| crystal | case | method | ⟨d(Al-F)⟩ to the surface before the kick [Å] | r(Al–F) within the group, before the kick [Å] | sum of Bader charges over the group's atoms prior to recoil [e] | QTAIM charge of the kicked Al atom prior to the kick [e] | average Bader charge on the bonded F neighbours prior to recoil [e] |
|---|---|---|---|---|---|---|---|
| initially adsorbate-free Al(100) slab with F added at an areal density of 3.1 nm⁻² | recoil ejection of AlF from the surface, outward momentum normal to the surface imparted to the entire AlF moiety, attached via 3 Al–F bonds with its Al lying 1.62 Å beneath the topmost atom, 1.27 nm² simulation cell, 0 K | DFT-r2SCAN | 1.72 | 1.63 | 1.69 | 2.52 | -0.94 |